Computed values

Crystal & Space group & System & Theory & Remark & Result \\
\hline
Mg4PdAl & I422 & (100) surface, 10.1 Å film & DFT (PBEsol) & doubtful & mean density of states in a window of roughly ±0.2 eV centred on E_F 0.456 states/eV per atom \\
IrHgCl6 & C2 & - & BEEF-vdW & - & mean density of states in a window of roughly ±0.2 eV centred on E_F 0.730 states/eV per atom; spin polarisation of the electronic states near the Fermi level -49.08 %; maximum spin magnetic moment on a single atom 0.490 Bohr magnetons \\
HfAu2Zn & Fm-3m & (110) surface, 9.2 Å film & r²SCAN+SOC & - & mean density of states in a window of roughly ±0.2 eV centred on E_F 0.524 states/eV per atom \\
Mo3Ti & - & slab model of the (010) surface, about 9 Å thick ({110} on the underlying cubic axes), with Ta for the outermost Ti & HSE06 hybrid DFT & - & mean density of states in a window of roughly ±0.2 eV centred on E_F 0.573 states/eV per atom \\
(110) NiPd3PtFe5 surface & P4mm & 7.5 Å film & DFT (PBEsol) & - & mean density of states in a window of roughly ±0.2 eV centred on E_F 0.955 states/eV per atom; spin polarisation of the electronic states near the Fermi level -64.84 %; maximum spin magnetic moment on a single atom 3.170 Bohr magnetons \\
(110) CrW3V4 surface & P4/mmm & 4.3 Å film & WC & - & mean density of states in a window of roughly ±0.2 eV centred on E_F 1.619 states/eV per atom \\
CaRhAsF & P4/nmm & - & HISS & - & mean density of states in a window of roughly ±0.2 eV centred on E_F 0.315 states/eV per atom \\
Pd6Au5Al & Immm & (001) surface, 6.2 Å film & r2SCAN meta-GGA & - & mean density of states in a window of roughly ±0.2 eV centred on E_F 0.419 states/eV per atom \\
(010) cupric molybdate-III surface & - & 4.8 Å film & optB88-vdW & not the ground state & mean density of states in a window of roughly ±0.2 eV centred on E_F 0.432 states/eV per atom; spin polarisation of the electronic states near the Fermi level 8.05 %; maximum spin magnetic moment on a single atom 0.044 Bohr magnetons \\
(001) Zn2AgLa surface & Pnma & 15.3 Å film & HISS & - & mean density of states in a window of roughly ±0.2 eV centred on E_F 0.627 states/eV per atom \\
NiScMg & - & slab model of the (001) surface, about 8 Å thick (on the ordered crystal's own axes), with Cd for the outermost Mg & DFT-LDA & - & mean density of states in a window of roughly ±0.2 eV centred on E_F 0.894 states/eV per atom \\
Fe5Al6 & Immm & (001) surface, 5.9 Å film & r2SCAN meta-GGA & - & mean density of states in a window of roughly ±0.2 eV centred on E_F 0.533 states/eV per atom; spin polarisation of the electronic states near the Fermi level -32.28 %; maximum spin magnetic moment on a single atom 2.398 Bohr magnetons \\